Simulation summary

1. CaAu2Al (R-3m, No. 166): MACE-MPA-0 (machine-learned potential) E_f -0.64 eV atom⁻¹